| formula | symmetry | case | method | remark | result |
|---|---|---|---|---|---|
| AsSbSe3 | Pnma, No. 62 | - | PET-OMat-S+D3(BJ) (machine-learned potential) | - | lowest optical phonon at the zone centre (negative if imaginary) 13.99 cm⁻¹ |
| thortveitite-type In2Ge2O7 | - | +0.5% uniaxial deformation along [001] | PET-OMat-S (machine-learned potential) | - | lowest optical phonon at the zone centre (negative if imaginary) 24.21 cm⁻¹ |
| Cs2ClBr | P4/mmm, No. 123 | - | PBE+D3(BJ) | - | lowest optical phonon at the zone centre (negative if imaginary) 37.25 cm⁻¹ |
| Re3P2S3 | P-62m | - | PET-OMAD-S (machine-learned potential) | - | lowest optical phonon at the zone centre (negative if imaginary) 74.22 cm⁻¹ |
| B2NAs | R3m, No. 160 | with the lattice vectors of B2NP | MACE-MPA-0 (machine-learned potential) | - | lowest optical phonon at the zone centre (negative if imaginary) 254.9 cm⁻¹ |
| PtSeTe | P3m1, No. 156 | external pressure of 1 GPa | PBE+D3(BJ) | - | lowest optical phonon at the zone centre (negative if imaginary) 124.4 cm⁻¹ |
| Si2N2O | Cmc21 | -3.6% biaxial strain in the (010) plane, other dimensions held | PBEsol | - | lowest optical phonon at the zone centre (negative if imaginary) 203.6 cm⁻¹ |
| Nb2C | P-3m1 | +1% biaxial strain in the (0001) plane | MACE-MPA-0 (machine-learned potential) | - | lowest optical phonon at the zone centre (negative if imaginary) 150.1 cm⁻¹ |
| GaVGe2 | P3m1, No. 156 | - | PET-OMat-S (machine-learned potential) | - | lowest optical phonon at the zone centre (negative if imaginary) 37.63 cm⁻¹ |
| Pd2CuSb | P-6m2 | - | PET-MAD-S 1.6 (machine-learned potential) | - | lowest optical phonon at the zone centre (negative if imaginary) 119.5 cm⁻¹ |
| Ba4MgZr5O15 | Cmmm, No. 65 | - | MACE-MPA-0 (machine-learned potential) | - | lowest optical phonon at the zone centre (negative if imaginary) -214.4 cm⁻¹ |
| GaBNP | P3m1, No. 156 | - | r²SCAN | - | lowest optical phonon at the zone centre (negative if imaginary) 173.8 cm⁻¹ |
| Sn3PtS8 | R-3m, No. 166 | +1.6% isotropic strain within the (0001) plane | PBEsol | - | lowest optical phonon at the zone centre (negative if imaginary) 65.06 cm⁻¹ |
| Fe2PdNiB4 | Pm, No. 6 | - | MACE-MPA-0 (machine-learned potential) | - | lowest optical phonon at the zone centre (negative if imaginary) 134.7 cm⁻¹ |
| HfWN2 | P-6m2, No. 187 | - | MACE-MPA-0 (machine-learned potential) | - | lowest optical phonon at the zone centre (negative if imaginary) 87.20 cm⁻¹ |
| NaLiNb2O6 | R32, No. 155 | - | MACE-MPA-0 (machine-learned potential) | - | lowest optical phonon at the zone centre (negative if imaginary) -204.0 cm⁻¹ |
| RuFeS4 | P2/m, No. 10 | +1% isotropic strain within the (010) plane | PBEsol | - | lowest optical phonon at the zone centre (negative if imaginary) 179.9 cm⁻¹ |
| InBAsBi | R3m, No. 160 | - | PBE+D3(BJ) | - | lowest optical phonon at the zone centre (negative if imaginary) 47.22 cm⁻¹ |
| YScBi2O6 | R3, No. 146 | - | MACE-MPA-0 (machine-learned potential) | - | lowest optical phonon at the zone centre (negative if imaginary) 92.22 cm⁻¹ |
| Cd4Zn2S3Se3 | P3m1, No. 156 | - | PET-OMAD-S+D3(BJ) (machine-learned potential) | - | lowest optical phonon at the zone centre (negative if imaginary) 23.93 cm⁻¹ |
| PF4Br | P4/nmm, No. 129 | - | PET-MAD-S 1.6 (machine-learned potential) | - | lowest optical phonon at the zone centre (negative if imaginary) 37.74 cm⁻¹ |
| Ga8P5Bi2Sb | R3m | - | PET-OMAD-S (machine-learned potential) | - | lowest optical phonon at the zone centre (negative if imaginary) 21.68 cm⁻¹ |
| anatase TiO2 | I4_1/amd, No. 141 | (001)-plane biaxial strain: +3%, cell clamped out of plane | PET-MAD-S 1.6 (machine-learned potential) | - | lowest optical phonon at the zone centre (negative if imaginary) -83.61 cm⁻¹ |
| YGaN2 | P3m1, No. 156 | -2.4% isotropic strain within the (0001) plane | PBEsol | - | lowest optical phonon at the zone centre (negative if imaginary) 109.1 cm⁻¹; mean electronic relative permittivity 7.187 |
| Bi2O2Se | I4/mmm, No. 139 | -1.5% uniaxial deformation along [001] | PET-OMat-S (machine-learned potential) | - | lowest optical phonon at the zone centre (negative if imaginary) 33.93 cm⁻¹ |
| MgZnO2 | Pmc2_1, No. 26 | +2% uniaxial deformation along [100] | PBEsol | - | lowest optical phonon at the zone centre (negative if imaginary) 99.49 cm⁻¹ |
| NaCu3HfSe4 | P-43m, No. 215 | - | PBEsol | - | lowest optical phonon at the zone centre (negative if imaginary) 71.87 cm⁻¹ |
| rock-salt PbSe | - | -1.6% isotropic strain within the (001) plane | PBE | - | lowest optical phonon at the zone centre (negative if imaginary) 26.72 cm⁻¹ |
| LaInBi | I4_1md, No. 109 | - | SevenNet-0 (machine-learned potential) | doubtful: it relaxed to a cell whose proportions differ from the given one's by over 8% | lowest optical phonon at the zone centre (negative if imaginary) -25.68 cm⁻¹ |
| Sr2CaO3 | P-3m1, No. 164 | - | rigid-ion Morse (force field) | - | lowest optical phonon at the zone centre (negative if imaginary) 110.4 cm⁻¹ |
| Cr3GaO | Pm-3m, No. 221 | - | r²SCAN | - | lowest optical phonon at the zone centre (negative if imaginary) -102.6 cm⁻¹ |
| SiC | P-6m2, No. 187 | +2% uniaxial deformation along [1-100] | r²SCAN+rVV10 | - | lowest optical phonon at the zone centre (negative if imaginary) 59.78 cm⁻¹ |